Calculated properties

Formula & System & Theory & Remark & Mean effective coordination number of Si & Mean bond length of Si [Å] & Mean Bader charge of Si [e] & Mean change in the bond vectors far from the dopants [Å] \\
\hline
vacuum-separated Hf$_{0.5}$Zr$_{0.5}$O$_2$ (101) slab containing 6 cation planes and constructed from the tetragonal structure (space group P42/nmc) & indexed on a 3.6 × 3.6 × 5.2 Å cell, Hf and Zr in alternate planes, bare, doped with 1 Si for Hf per 45 Å² cell, dopants in the outermost cation layer & r²SCAN+rVV10 & not checked against measurements; the doped film is only metastable & 3.9 & 1.639 & 3.19 & 0.01 \\
Pca2_1 HfO$_2$ (100) slab in vacuum (6 cation layers) & polar axis c, 1×2 cell, bare, doped with 1 Si for Hf per 51 Å² cell, dopants in the middle layers & r²SCAN+rVV10 & not checked against measurements; includes the doped film's leaving its phase & 4.0 & 1.663 & 3.21 & 0.30 \\
vacuum-separated ZrO$_2$ (101) slab containing 6 cation planes and constructed from the tetragonal structure (space group P42/nmc) & indexed on a 3.6 × 3.6 × 5.2 Å cell, bare, doped with 1 Si for Zr per 45 Å² cell, dopants in the outermost cation layer & r²SCAN+rVV10 & not checked against measurements & 3.9 & 1.640 & 3.19 & 0.01 \\